PET-OMAD-S (machine-learned potential) gives the neutral point defect Pb_S (site 3 of 3) in monoclinic ordered PbS0.625Se0.125Te0.25 (#10) (pure-element reservoirs, 32-atom supercell) a ΔEf of 2.35 eV.
HISS+SOC predicts that a (010) slab of delta-platinum dibismuthide (10.2 Å slab) (remark: doubtful: it includes the strain energy of another functional's geometry) has a surface formation energy of 0.64 J/m2.